DFT results

Within DFT (PBEsol), cubic Mn<sub>4</sub>N (tetramanganese nitride) in P-43m, no. 215 (remark: doubtful) is found to have a density of states within about 0.2 eV of the Fermi level of 1.310 states/eV per atom.
η-AuSn<sub>4</sub> in Ccce, no. 68 (+0.75% biaxial strain in the (010) plane) was studied in DFT (PBEsol), where its density of states within about 0.2 eV of the Fermi level equals 0.452 states/eV per atom, its energy relative to the unstrained cell equals 0.459 meV/atom and its mean in-plane stress, positive in tension equals 0.494 GPa.
tetragonal MnFePd<sub>3</sub>Ni<sub>3</sub> in P-4m2, no. 115 was studied in revTPSS, where its density of states within about 0.2 eV of the Fermi level equals 0.600 states/eV per atom, its spin polarisation near the Fermi level equals -41.00 % and its largest spin moment on one atom equals 3.721 μB.
orthorhombic SnGe<sub>7</sub> in Amm2, no. 38 was studied in DFT (PBEsol), where its density of states within about 0.2 eV of the Fermi level equals 0.049 states/eV per atom.
Within PW91, cubic Pb<sub>2</sub>FeBiO<sub>6</sub> in Fm-3m, no. 225 (at 5 GPa) (remark: not the ground state) is found to have a density of states within about 0.2 eV of the Fermi level of 0.232 states/eV per atom, a spin polarisation near the Fermi level of -79.27 % and a largest spin moment on one atom of 2.316 μB.
Within DFT (PBEsol), Pt3PdGeSi3 in Pm (-0.5% biaxial strain in the (010) plane) is found to have a density of states within about 0.2 eV of the Fermi level of 0.234 states/eV per atom, an energy relative to the unstrained cell of 0.535 meV/atom and a mean in-plane stress, positive in tension of -1.090 GPa.
Within DFT (PBE), tetragonal La<sub>2</sub>CoO<sub>4</sub> in I4/mmm, no. 139 is found to have a density of states within about 0.2 eV of the Fermi level of 0.417 states/eV per atom and a largest spin moment on one atom of 1.563 μB. Experimentally, La2CoO4 (phase not stated) has an ordered moment of 2.9 μB (single crystal, for Co, same in both magnetic phases, not corrected for zero-point reduction, neutron diffraction).
cubic W (tungsten) in Im-3m, no. 229 was studied in rSCAN (remark: doubtful), where its density of states within about 0.2 eV of the Fermi level equals 0.406 states/eV per atom.
Within DFT-LDA, ZnSiN2 in P-6m2 is found to have a density of states within about 0.2 eV of the Fermi level of 0.392 states/eV per atom and a mean Fermi velocity of 3.448 10⁵ m/s.
cubic NiO (nickel oxide) in Fm-3m, no. 225 was studied in DFT (PBE) (remark: not the ground state), where its density of states within about 0.2 eV of the Fermi level equals 0.629 states/eV per atom, its mean Fermi velocity equals 3.424 10⁵ m/s, its spin polarisation near the Fermi level equals 1.18 % and its largest spin moment on one atom equals 1.331 μB. Experiment gives it an ordered moment of 2 μB (for Ni, bulk).
monoclinic HfPtSe<sub>2</sub>Te<sub>2</sub> in Pm, no. 6 was studied in optB88-vdW, where its density of states within about 0.2 eV of the Fermi level equals 0.190 states/eV per atom.
C54 titanium disilicide (+2.4% uniaxial strain along [100], other dimensions held) was studied in DFT-LDA, where its density of states within about 0.2 eV of the Fermi level equals 0.357 states/eV per atom, its energy relative to the unstrained cell equals 7.372 meV/atom and its uniaxial stress, positive in tension equals 7.640 GPa.
rock-salt cadmium telluride was studied in PBE+D3(BJ), where its density of states within about 0.2 eV of the Fermi level equals 0.448 states/eV per atom and its mean Fermi velocity equals 5.535 10⁵ m/s.
TaWN2 in P4/mmm was studied in DFT (PBEsol), where its density of states within about 0.2 eV of the Fermi level equals 0.520 states/eV per atom.
AlB2-type TaB2 in P6/mmm was studied in rSCAN, where its density of states within about 0.2 eV of the Fermi level equals 0.319 states/eV per atom and its mean Fermi velocity equals 9.088 10⁵ m/s.
Within DFT (PBEsol), cubic Mo<sub>2</sub>Co in Fm-3m, no. 225 is found to have a density of states within about 0.2 eV of the Fermi level of 1.303 states/eV per atom and a mean Fermi velocity of 3.353 10⁵ m/s.
hexagonal Ag<sub>2</sub>Ga in P-62m, no. 189 (-0.5% biaxial strain in the (0001) plane) was studied in WC (remark: doubtful), where its density of states within about 0.2 eV of the Fermi level equals 0.292 states/eV per atom.
Within rVV10, Zr2Ti3N5 in C2/m (at 3 GPa) is found to have a density of states within about 0.2 eV of the Fermi level of 0.417 states/eV per atom.
Within DFT (PBEsol), D022 tantalum trialuminide is found to have a density of states within about 0.2 eV of the Fermi level of 0.158 states/eV per atom and a mean Fermi velocity of 3.522 10⁵ m/s.
HfVSe4 in Cmmm was studied in r2SCAN meta-GGA, where its density of states within about 0.2 eV of the Fermi level equals 0.430 states/eV per atom, its spin polarisation near the Fermi level equals 73.92 % and its largest spin moment on one atom equals 1.658 μB.
tetragonal SrMnPb<sub>2</sub> in I4/mmm, no. 139 was studied in DFT-LDA (remark: not the ground state), where its density of states within about 0.2 eV of the Fermi level equals 0.845 states/eV per atom, its spin polarisation near the Fermi level equals -19.26 % and its largest spin moment on one atom equals 3.513 μB.
Within DFT (PBEsol), L12 Pd<sub>3</sub>Fe is found to have a density of states within about 0.2 eV of the Fermi level of 0.945 states/eV per atom, a mean Fermi velocity of 2.936 10⁵ m/s, a spin polarisation near the Fermi level of -47.71 % and a largest spin moment on one atom of 3.248 μB. As measured, it has an ordered moment of 2.7 μB (Cu3Au type, for Fe).
hexagonal TiReGe in P-62m, no. 189 was studied in rSCAN, where its density of states within about 0.2 eV of the Fermi level equals 0.218 states/eV per atom.
cubic InBaF3 in Pm-3m, #221 (lattice fixed to that of LiBaF3) was studied in DFT (PBEsol), where its density of states within about 0.2 eV of the Fermi level equals 0.667 states/eV per atom.
hexagonal LuS (lutetium monosulfide) in P6<sub>3</sub>/mmc, no. 194 was studied in revPBE, where its density of states within about 0.2 eV of the Fermi level equals 0.578 states/eV per atom and its mean Fermi velocity equals 4.688 10⁵ m/s.
Within r2SCAN+rVV10, orthorhombic Y<sub>3</sub>Ag<sub>2</sub>AuMg<sub>3</sub> in Amm2, no. 38 is found to have a density of states within about 0.2 eV of the Fermi level of 0.878 states/eV per atom.
Within GFN1-xTB (tight binding), monoclinic NbWMoS<sub>6</sub> in Cm, no. 8 is found to have a density of states within about 0.2 eV of the Fermi level of 0.619 states/eV per atom.
orthorhombic PtIrGe<sub>2</sub> in Pmc2<sub>1</sub>, no. 26 was studied in DFT-LDA, where its density of states within about 0.2 eV of the Fermi level equals 0.162 states/eV per atom.
Cu3Au-type HfRh<sub>3</sub> (at 12 GPa) was studied in DFT (PBE), where its density of states within about 0.2 eV of the Fermi level equals 0.829 states/eV per atom and its mean Fermi velocity equals 4.503 10⁵ m/s.
Within r2SCAN+rVV10, rhombohedral Nb<sub>2</sub>W<sub>2</sub>Mo<sub>3</sub> in R3m, no. 160 (at 5 GPa) is found to have a density of states within about 0.2 eV of the Fermi level of 0.747 states/eV per atom.
Within DFT (PBE), a nanosheet of CoBi<sub>2</sub>Te<sub>4</sub> is found to have a density of states within about 0.2 eV of the Fermi level of 0.384 states/eV per atom, a spin polarisation near the Fermi level of 82.05 % and a largest spin moment on one atom of 0.808 μB.
Within AM05, CoRu3 in R-3m (remark: doubtful) is found to have a density of states within about 0.2 eV of the Fermi level of 1.309 states/eV per atom and a mean Fermi velocity of 4.290 10⁵ m/s.